Crystal	Space group	Case	Functional	Remark	Result
SiOCH, modeled as methylated amorphous SiO2 with 2.8 Si-CH3 and 1.4 OH per nm²	-	RuO4 adsorbed on a full inhibitor layer of HCOOH (bound by HCOOH + OH* → CHO2* + H2O; 1.4 per nm²), 1.45 nm² cell	r2SCAN+rVV10	one patch of a glass that a learned potential made; the slab may have a lower form	shortest distance from the molecule's O to an inhibitor's C 2.83 Å; height of the precursor's Ru above the undisturbed layer's top heavy atom -1.9 Å; net Bader charge of the adsorbed molecule -0.04 e
coherent, periodic (111) multilayer of perovskite-phase SrTiO3 and CaZrO3	-	1 and 1 cation planes in turn, stress-free, space group Pc, pseudocubic axes a ≤ b ≤ c	r2SCAN+rVV10	not checked against measurements; omits the quantum motion that keeps real SrTiO3 non-polar	mean polar displacement of Ti along a 0.003 Å; mean polar displacement of Ti along b 0.009 Å; mean polar displacement of Ti along c 0.009 Å
β-Si3N4(10-10) with 4.5 NH2 and 4.5 NH per nm²	-	reaction NH2* + aniline → NHPh* + NH3 (surface group's replacement), 1.32 nm² cell	RPBE//r2SCAN+rVV10	not checked against measurements	activation barrier (from the adsorbed state) 1.99 eV; transition-state energy (relative to the separated reactants) 2.12 eV; reverse barrier (from the adsorbed products) 1.68 eV; overall barrier (largest rise from any state to a later one, desorption included) 2.12 eV
Si4O5N2 on Si(001)	-	N atom (bonded to 3 Si at 1.73 to 1.77 Å; 4.1 Å into the amorphous Si4O5N2 from the interface) in a stack	HSE06 ΔSCF	atoms' shifts narrowly missed their lab check; one small model of the interface	core-level N 1s binding-energy shift (relative to the mean line inside the amorphous Si4O5N2) 0.32 eV
one Ge atom adsorbed on clean p(2×2)-reconstructed Si(100) with asymmetric dimers	-	-	HSE06//r2SCAN+rVV10	the same calculation in r2SCAN+rVV10 missed its lab check on barriers; probably depends on the cell's size; assumes that the spin changes freely along the path	hopping diffusion barrier in the easiest direction 0.603 eV; hopping diffusion barrier in the second easiest direction 0.966 eV
a-TiO2 with a surface OH coverage of 4.1 per nm²	-	bis(ethylcyclopentadienyl)ruthenium adsorbed on a full inhibitor layer of ethanol (bound by EtOH + OH* → C2H5O* + H2O; 4.1 per nm²), less one molecule per cell,, 1.46 nm² cell	transition-state theory on optB88-vdW//r2SCAN+rVV10	not checked against measurements; one patch of a glass that a learned potential made; with estimated vibrations	Arrhenius activation energy of molecular desorption (250 °C) 0.90 eV; log10 of the rate constant of molecular desorption in s⁻¹ (150 °C) 7.5; log10 of the rate constant of molecular desorption in s⁻¹ (250 °C) 9.6; log10 of the rate constant of molecular desorption in s⁻¹ (350 °C) 11.0
clean RuAl(110)	-	N atom (bonded to 2 C and Sn, and to Ru of the surface; one of 2 alike) of intact adsorbed Sn(NMe2)4, coverage 1.00 per nm²	PBEsol ΔSCF on r2SCAN+rVV10 geometries	its lab check passed, but had no case like this; partly dissociated, with a bond stretched by over 18%; at best metastable, as a reacted form is lower	core-level N 1s binding energy (from the Fermi level, calibrated to one measured line) 398.02 eV
N_O defect in a-In-Ga-O (In/Ga = 2/1)	-	at an O site originally bonded to Ga at 1.92 Å, Ga at 1.93 Å, In at 2.12 Å, In at 2.17 Å, Fermi level at the conduction band minimum, against ½N2 and ½O2	HSE06	a learned potential made the glass; not checked against measurements, and a related check on crystals missed; one site in one model	formation energy (charge +1) 5.81 eV; formation energy (charge -1) 3.94 eV
Ge in place of one N atom 2.4 Å below the N-terminated ε-TaN(10-11) surface	-	-	r2SCAN+rVV10 on rescaled rev-vdW-DF2 geometries	the same calculation in rev-vdW-DF2 missed its lab check on pure metals	substitution energy (Ge taken from solid Ge, N returned to gaseous NH3 minus 3/2 H2) 6.14 eV; segregation energy (from the like site 4.8 Å deep, negative if this site is favored) -0.41 eV
the reaction BHOH* → BH* + OH* on Ru(0001)	-	-	r2SCAN+rVV10//rev-vdW-DF2	not checked against measurements; a bond is so stretched that an adsorbate may be little more than its pieces	reaction energy (each species adsorbed separately) 0.90 eV
bare Ge(100), with buckled dimers (p(2×2))	-	Hf atom (in C6H18HfN3; bonded to 3 N, and to 2 Ge of the surface) of the adsorbed product of the step Hf(NMe2)4 → Hf(NMe2)3* + NMe2*, coverage 0.78 per nm²	r2SCAN ΔSCF on r2SCAN+rVV10 geometries	not checked against measurements; the product may have lower forms; less sure, as electrons probably drifted into a level that the hole pulls down; less sure for a transition metal in a compound	core-level Hf 4f7/2 binding-energy shift (relative to Hf bonded to 4 N in gaseous Hf(NMe2)4) 0.51 eV; final-state (screening) part of the Hf 4f7/2 shift (relative to Hf bonded to 4 N in gaseous Hf(NMe2)4) -1.96 eV
HfO2(-111) (monoclinic, hydroxylated, 2.3 terminal OH nm⁻² + 2.3 bridging OH nm⁻²)	-	C atom (bonded to 2 H and 2 C; one of 2 alike) of intact adsorbed trimethyl(pyrrolidino)silane, coverage 0.76 per nm²	r2SCAN ΔSCF on r2SCAN+rVV10 geometries	its lab check passed, but had no case like this	core-level C 1s binding energy (from the vacuum level of the adsorbate-free surface, calibrated to one measured line) 290.01 eV
intermediate in the aqueous cleavage of the P-O bond of PH(O)(OCH2CH3)-OCH2CH3 by OH⁻	-	3 further explicit waters, etchant at 1 mol/L, associative path; at this point: adduct	ωB97M-V/SMD//B3LYP-D4	-	P-O Wiberg bond order (bond to the leaving group) 0.48; intrinsic atomic orbital charge on the central P 1.91 e; intrinsic atomic orbital charge on the leaving O -0.73 e
isolated Zr⁰–Sn⁰ atom pair	-	lowest electronic state found	scalar-relativistic r2SCAN	-	energy of the next electron configuration found above the lowest (2.4 Å apart) 0.01 eV
carbon-doped oxide (SiCOH) with one CH3 per Si (amorphous Si22C22O33H66 model)	-	one HF molecule	transition-state theory on r2SCAN on r2SCAN+rVV10 geometries	not checked against measurements; the glass is a bond-switching model; may hold only below about 10^3 Pa; uncertain by an order of magnitude or more; a real film may be far more permeable; in some cells a lower path may be missing, or one of the path's saddles is unconfirmed, so the barrier may be too low, or the top is approximate, as no saddle converged	log10 of the permeability in mol/(m s Pa) (dilute gas, 25 °C, median over 5 cells) -14.6
MoO2Br2 + NH3 → Mo(NH2O)(OH)Br2 (addition, gas phase)	-	-	r2SCAN-D4 on a saddle from the learned potential OrbMol-v2	not checked against measurements; DFT didn't confirm this saddle	transition-state electronic energy relative to the separated reactants (singlet path) 331.8 kJ/mol
the transition state of the gas-phase silylation Pt(CH3)2(cod) + Si2H6 → Pt(SiH3)(CH3)(cod) + SiH3CH3	-	singlet path, step 1 of 2; cod: 1,5-cyclooctadiene	ωB97X-D3(BJ)	-	Pt-C distance (bond that the reaction breaks) 2.13 Å; Pt-C Mayer bond order (bond that the reaction breaks) 0.92; Si-Si distance (bond that the reaction breaks) 2.37 Å; Si-Si Mayer bond order (bond that the reaction breaks) 0.88; Pt-Si distance (bond that the reaction forms) 2.86 Å; Pt-Si Mayer bond order (bond that the reaction forms) 0.19
bare Ru(0001) versus amorphous SiO2 with 4.1 OH per nm²	-	initial uptake of bis(ethylcyclopentadienyl)ruthenium after the inhibitor (dimethylamino)trimethylsilane (100 Pa; a layer with a one-molecule gap in each cell wherever it stays), precursor at 10 Pa	transition-state theory on r2SCAN+rVV10 (no better than guessing on published processes)	this method missed its lab check on sticking probabilities; first steps on ideal surfaces, not a film's selectivity; one patch of a glass that a learned potential made; the slab has a lower form; this approach missed its lab check on selectivity; uptake on Ru(0001) may be too high; uptake on SiO2 may be too high	log10 of the uptake rate on Ru(0001) over that on SiO2 (150 °C) 28.5; log10 of the uptake rate on Ru(0001) over that on SiO2 (250 °C) 24.5
hexagonal MoP	No. 187	vacancy-mediated migration of Cu, on P's site, paired with a vacancy of P, rich limits set by the pure elements or spontaneous vacancies, ignoring other compounds	r²SCAN	this method missed its lab check; diffusion in real samples may be far faster	activation energy of diffusion with equilibrium vacancies (Mo-rich) 3.73 eV; activation energy of diffusion with equilibrium vacancies (P-rich) 5.14 eV
tetragonal ordered Ge0.25Si0.75	No. 115	Mn incorporated on the Si sublattice, an ordered alloy, on the 2g site with 2 Si + 2 Ge neighbours at a mean 2.38 Å	r²SCAN	-	unpaired electrons (charge +1) 2; unpaired electrons (charge 0) 3; unpaired electrons (charge -1) 4; local moment on the Mn atom (charge +1, in its PAW sphere) 3.34 μB; local moment on the Mn atom (charge 0, in its PAW sphere) 3.53 μB; local moment on the Mn atom (charge -1, in its PAW sphere) 3.75 μB
an isolated pair of neutral Ne and Cs atoms	-	lowest electronic state found, relative to the separate atoms	scalar-relativistic CCSD(T)	not checked against measurements	interaction energy (2 Å apart) 2.888 eV; interaction energy (2.2 Å apart) 1.413 eV; interaction energy (2.4 Å apart) 0.690 eV; interaction energy (2.6 Å apart) 0.345 eV; interaction energy (2.8 Å apart) 0.183 eV; interaction energy (3 Å apart) 0.107 eV
a single Ru adatom on Mo(110) with Ru in a quarter of its top layer	-	-	r2SCAN+rVV10	not checked against measurements; the added element's arrangement is assumed	hopping diffusion barrier in the easiest direction 0.882 eV
hexagonal Ti2AlN	No. 194	neutral Al monovacancy	RPBE on r2SCAN geometries	not checked against measurements	formation energy (against bulk Al) 2.94 eV
Ir(111) slab with a p(2×2) array of O adatoms in threefold fcc positions (¼ monolayer)	-	C atom (bonded to 3 H and N; C-N 1.35 Å; one of 2 alike) of intact adsorbed ZrCp(NMe2)3, coverage 0.98 per nm²	r2SCAN ΔSCF on r2SCAN+rVV10 geometries	not checked against measurements	core-level C 1s binding-energy shift (relative to C bonded to 3 H and N in gaseous ZrCp(NMe2)3, after adding the adsorbate-free surface's work function) -0.52 eV; initial-state part of the C 1s shift (relative to C bonded to 3 H and N in gaseous ZrCp(NMe2)3, after adding the adsorbate-free surface's work function) 2.52 eV; final-state (screening) part of the C 1s shift (relative to C bonded to 3 H and N in gaseous ZrCp(NMe2)3, after adding the adsorbate-free surface's work function) -3.04 eV
bare Cu(111) surface versus a methylated amorphous SiO2 surface used to model SiOCH, with 2.8 Si-CH3 and 1.4 OH per nm²	-	initial uptake of RuO4 after the inhibitor butylphosphonic acid (100 Pa; a layer with a one-molecule gap in each cell wherever it stays, which leaves SiOCH with none), precursor at 10 Pa	transition-state theory on rev-vdW-DF2//r2SCAN+rVV10 (no better than guessing on published processes)	this method missed its lab check on sticking probabilities; first steps on ideal surfaces, not a film's selectivity; one patch of a glass that a learned potential made; the limits are for a further step that takes 1 s or no time; the slab may have a lower form; this approach missed its lab check on selectivity; uptake on Cu(111) is rough; uptake on SiOCH may be too low	lower limit of log10 of the uptake rate on Cu(111) over that on SiOCH (350 °C) 2.1; upper limit of log10 of the uptake rate on Cu(111) over that on SiOCH (350 °C) 4.7
monoclinic Ga2O3	-	Se incorporated on the O sublattice, in its lowest form at each charge	HSE06	not checked against measurements	relaxation volume (charge 0) 15.3 Å³; slope of the formation energy with tensile biaxial strain in the (001) plane (charge 0) -165 meV/%; slope of the formation energy with tensile strain under uniaxial stress along [100] (charge 0) -19 meV/%
melt-quenched amorphous InGaZnO4 (quench rate 3 K/ps)	-	O atom (bonded to 1 In, 1 Ga and 2 Zn; 2.88 Å from the defect) at an O vacancy (charge +2; the missing O was bonded to 1 In, 1 Ga and 2 Zn; nearest metals Zn at 2.1 Å, Zn at 2.3 Å, In at 2.5 Å, Zn at 3.0 Å and Ga at 3.1 Å)	LAK on r2SCAN geometries	such values missed their lab check; a learned potential made the glass; includes a lasting rearrangement of the glass; the sign means little, as η is near 1	quadrupole coupling C_Q of ¹⁷O -1.83 MHz
isolated Ag⁰–Cs⁰ atom pair	-	lowest electronic state found, spin-unrestricted	scalar-relativistic LDA	unlike r2SCAN's	net number of unpaired spins (0.6 Å apart) 4; net number of unpaired spins (0.7 Å apart) 2
aqueous oxidation of the Si-H bond of Si(SiH3)2F-H (a cluster model of silicon) by H2O2 with HF	-	3 further explicit waters, etchant at 1 mol/L, its parts already together, one-step oxidation	ωB97M-V/SMD//B3LYP-D4	this method missed its lab check	electronic energy of the reactant complex relative to the separated reactants -26.2 kJ/mol; electronic energy of the transition state relative to the separated reactants (Si-O forms, H-O forms, Si-H breaks, O-O breaks and 4 H transfers) 55.6 kJ/mol; electronic energy of the product complex relative to the separated reactants -472.0 kJ/mol
zinc-blende Si0.5Ge0.5	No. 216	native Si interstitial, an ordered alloy, charge -1, spin 1/2, about C1 symmetry, nucleus: Si with 3 Ge at 2.34 to 2.56 Å and 1 Si at 2.46 Å, part of the defect, 2.55 Å from the atom with the most spin	HSE06	the state is in doubt; probably depends on the cell's size; the isotropic part lacks core polarization	principal ²⁹Si hyperfine value (smallest in size) 3.21 MHz; principal ²⁹Si hyperfine value (middle in size) 4.14 MHz; principal ²⁹Si hyperfine value (largest in size) -53.4 MHz
gas-phase reaction Ti(NMe2)3(hmds) → Ti(NMe2)3 + hmds	-	hmds: bis(trimethylsilyl)amido	a collision-limit estimate on ωB97M(2)//PBE0-D3(BJ)	not checked against measurements	log10 of an upper bound on the high-pressure rate constant in s⁻¹ (200 °C) -25.2; log10 of an upper bound on the high-pressure rate constant in s⁻¹ (300 °C) -17.1; log10 of an upper bound on the high-pressure rate constant in s⁻¹ (400 °C) -11.3
wurtzite-type GaN with scandium substituted on 45.8% of the cation sites	-	stress-free, one quasi-random Ga26Sc22N48 cell	r²SCAN	not checked against measurements	electromechanical coupling kt² 15.5 %